Relaxed structures from a DFT study of atomic I adsorbed on Ru/Si-terminated CsCl-type RuSi(110) precovered with 12.3 O per nm²

They can include metastable forms and reference structures, such as a clean host or a free molecule. Learned potentials proposed many of the starting structures, and made any amorphous part.

A slab (IO12Ru32Si32), relaxed in rev-vdW-DF2 with the first 32 atoms held:
77
Lattice="10.1525 0 0 -3.3842 9.5719 0 0 0 22.5" pbc="T T F"
Ru 0.846 1.196 6
Si 3.384 1.196 6
Ru 5.922 1.196 6
Si 8.46 1.196 6
Si 0 3.59 6
Ru 2.538 3.59 6
Si 5.076 3.59 6
Ru 7.614 3.59 6
Ru -0.846 5.982 6
Si 1.692 5.982 6
Ru 4.23 5.982 6
Si 6.768 5.982 6
Si -1.692 8.375 6
Ru 0.846 8.375 6
Si 3.384 8.375 6
Ru 5.922 8.375 6
Si 0 0 8.072
Ru 2.538 0 8.072
Si 5.076 0 8.072
Ru 7.614 0 8.072
Ru -0.846 2.393 8.072
Si 1.692 2.393 8.072
Ru 4.23 2.393 8.072
Si 6.768 2.393 8.072
Si -1.692 4.786 8.072
Ru 0.846 4.786 8.072
Si 3.384 4.786 8.072
Ru 5.922 4.786 8.072
Ru -2.538 7.179 8.072
Si 0 7.179 8.072
Ru 2.538 7.179 8.072
Si 5.076 7.179 8.072
Ru 0.868 1.198 10.042
Ru 4.199 5.974 10.038
Ru 0.828 8.38 10.031
Ru 5.907 8.41 10.033
Si 3.354 1.202 10.138
Ru 5.93 1.206 10.057
Si 8.508 1.176 10.078
Si 0.065 3.563 10.109
Ru 2.549 3.577 10.067
Si 5.032 3.632 10.103
Ru 7.649 3.59 10.125
Si 1.706 5.929 10.117
Ru -0.826 5.971 10.094
Si 6.69 6.057 10.156
Si 3.416 8.341 10.239
Si -1.732 8.418 10.202
Ru 7.675 0.235 12.134
Ru 4.459 2.274 12.147
Ru -0.752 2.404 12.088
Ru 5.902 4.825 12.084
Ru 2.263 7.046 12.121
Ru 7.601 7.159 12.055
Si 1.855 9.409 12.051
Ru 0.788 4.758 12.157
Ru -0.687 9.45 12.195
Si 6.952 2.562 12.286
Si 8.408 4.87 12.445
Si -0.16 7.132 12.384
O 4.099 7.816 12.936
O 9.458 0.647 13.07
O 4.384 3.992 13.176
O 0.766 3.043 13.283
O 3.048 1.536 13.372
O 7.581 3.741 13.482
O 2.168 5.506 13.509
O -0.971 6.023 13.527
Si 5.287 6.814 13.515
Si -2.766 9.358 13.611
O 6.535 7.901 14.052
Si 1.867 2.262 14.246
Si 3.413 4.747 14.248
I 6.24 0.931 14.6
O 1.097 0.917 14.84
O 4.442 5.952 14.759
O 2.661 3.484 15.07

A slab (IO12Ru32Si32), relaxed in rev-vdW-DF2 with the first 32 atoms held:
77
Lattice="10.1525 0 0 -3.3842 9.5719 0 0 0 22.5" pbc="T T F"
Ru 0.846 1.196 6
Si 3.384 1.196 6
Ru 5.922 1.196 6
Si 8.46 1.196 6
Si 0 3.59 6
Ru 2.538 3.59 6
Si 5.076 3.59 6
Ru 7.614 3.59 6
Ru -0.846 5.982 6
Si 1.692 5.982 6
Ru 4.23 5.982 6
Si 6.768 5.982 6
Si -1.692 8.375 6
Ru 0.846 8.375 6
Si 3.384 8.375 6
Ru 5.922 8.375 6
Si 0 0 8.072
Ru 2.538 0 8.072
Si 5.076 0 8.072
Ru 7.614 0 8.072
Ru -0.846 2.393 8.072
Si 1.692 2.393 8.072
Ru 4.23 2.393 8.072
Si 6.768 2.393 8.072
Si -1.692 4.786 8.072
Ru 0.846 4.786 8.072
Si 3.384 4.786 8.072
Ru 5.922 4.786 8.072
Ru -2.538 7.179 8.072
Si 0 7.179 8.072
Ru 2.538 7.179 8.072
Si 5.076 7.179 8.072
Ru 0.838 1.215 10.003
Ru 5.944 1.21 10.047
Ru 2.526 3.595 10.034
Ru 4.215 5.994 10.038
Ru 5.927 8.391 10.038
Si 3.353 1.18 10.129
Si 8.476 1.191 10.086
Si 0.046 3.581 10.122
Si 5.038 3.602 10.099
Ru 7.648 3.635 10.062
Ru -0.815 5.981 10.058
Si 3.377 8.35 10.108
Ru 0.825 8.35 10.052
Si 1.722 5.925 10.15
Si 6.73 6.056 10.196
Si -1.761 8.346 10.203
Ru 2.49 0.017 12.056
Ru 9.31 2.348 12.073
Ru 5.903 4.809 12.091
Ru 2.453 7.207 12.073
Ru 4.227 9.549 12.054
Ru 4.145 2.205 12.151
Ru 0.623 4.869 12.222
Ru -2.358 6.996 12.203
Si 0.039 7.452 12.318
Si 8.18 4.434 12.419
Si 6.482 1.997 12.723
O 4.337 4.042 13.028
O 4.158 7.786 13.013
O 9.291 0.587 13.066
O 0.749 3.022 13.136
Si 4.738 0.222 13.267
O 2.19 5.587 13.348
Si -2.909 9.203 13.367
O 7.271 3.273 13.503
Si 5.344 6.732 13.56
Si 2.139 2.231 13.669
O 1.044 8.217 13.699
O 6.217 0.724 13.903
Si 3.377 4.753 14.126
O 6.478 7.876 14.165
O 1.454 0.767 14.259
I -1.017 5.706 14.656
O 4.419 5.891 14.745
O 2.66 3.416 14.805

A slab (O12Ru32Si32), relaxed in rev-vdW-DF2 with the first 32 atoms held:
76
Lattice="10.1525 0 0 -3.3842 9.5719 0 0 0 22.5" pbc="T T F"
Ru 0.846 1.196 6
Si 3.384 1.196 6
Ru 5.922 1.196 6
Si 8.46 1.196 6
Si 0 3.59 6
Ru 2.538 3.59 6
Si 5.076 3.59 6
Ru 7.614 3.59 6
Ru -0.846 5.982 6
Si 1.692 5.982 6
Ru 4.23 5.982 6
Si 6.768 5.982 6
Si -1.692 8.375 6
Ru 0.846 8.375 6
Si 3.384 8.375 6
Ru 5.922 8.375 6
Si 0 0 8.072
Ru 2.538 0 8.072
Si 5.076 0 8.072
Ru 7.614 0 8.072
Ru -0.846 2.393 8.072
Si 1.692 2.393 8.072
Ru 4.23 2.393 8.072
Si 6.768 2.393 8.072
Si -1.692 4.786 8.072
Ru 0.846 4.786 8.072
Si 3.384 4.786 8.072
Ru 5.922 4.786 8.072
Ru -2.538 7.179 8.072
Si 0 7.179 8.072
Ru 2.538 7.179 8.072
Si 5.076 7.179 8.072
Ru 0.867 1.197 10.046
Ru 5.938 1.218 10.036
Ru 4.199 5.978 10.045
Ru 0.834 8.394 10.037
Ru 5.921 8.39 10.026
Si 8.506 1.175 10.073
Si 0.062 3.563 10.107
Ru 2.544 3.579 10.056
Si 5.025 3.622 10.101
Si 1.709 5.929 10.129
Ru -0.817 5.984 10.081
Si 3.353 1.2 10.154
Ru 7.648 3.607 10.155
Si 6.694 6.037 10.159
Si 3.409 8.334 10.239
Si -1.732 8.413 10.215
Si 1.891 9.443 12.029
Ru 7.69 0.235 12.105
Ru 4.457 2.241 12.144
Ru -0.762 2.392 12.094
Ru 0.795 4.744 12.147
Ru 5.88 4.815 12.095
Ru 2.239 7.062 12.142
Ru 7.588 7.135 12.055
Ru -0.682 9.432 12.22
Si 6.89 2.492 12.303
Si -0.208 7.074 12.36
Si 8.346 4.763 12.482
O 4.084 7.856 12.979
O 9.419 0.643 13.108
O 0.847 2.989 13.212
O 4.346 3.983 13.152
O 3.152 1.457 13.486
O 7.506 3.628 13.525
O 2.151 5.51 13.515
O -1.027 5.934 13.511
Si 5.264 6.816 13.517
Si -2.779 9.35 13.608
O 6.534 7.88 14.046
Si 1.907 2.225 14.238
Si 3.397 4.738 14.243
O 1.088 0.907 14.833
O 4.428 5.942 14.754
O 2.652 3.477 15.067
